Calculated properties

Compound; Case; Functional; Remark; Result
gaseous CH3OCH2C(CH3)2; -; ωB97M-V//ωB97X-D3(BJ); not checked against measurements; adiabatic ionization energy 6.52 eV
ferroelectric orthorhombic hafnium(IV) oxide; complex of substitutional N on the O site and interstitial H, charge 0, at a 3-fold site of O, C1 symmetry, local vibrational mode: the 3rd highest of 3, a bend or wag of H across its bond to N; DFT-r2SCAN; may lie within the host's longitudinal optical band; "share of the mode's kinetic energy (on the defect's H) 0.82; share of the mode's kinetic energy (on the defect's N) 0.08"